Calculated properties

Cr2Hf4CN5 (P-3m1, No. 164), neutral Hf vacancy (next to 3 C and 3 N), 48 atoms/cell; r²SCAN; near-Fermi-level density of states (DOS, window half-width ≈ 0.4 eV) 0.244 states/eV per atom; spin polarization around the Fermi energy 8.97 %; total magnetic moment per cell 21.88 μ_B; maximum local spin moment 2.641 μ_B
AuIn3Sn2S8 (R3m, No. 160), neutral S vacancy (next to 3 In and 1 Sn), 28 atoms/cell; HSE; near-Fermi-level density of states (DOS, window half-width ≈ 0.4 eV) 0.068 states/eV per atom
Pd4PtSe8 (R-3m, No. 166); HSE12s; near-Fermi-level density of states (DOS, window half-width ≈ 0.4 eV) 0.233 states/eV per atom
CoIr6Ru5 (Immm, No. 71), (001) facet, film thickness 17.0 Å; GGA-PBEsol; total magnetic moment per atom 0.0 μB per atom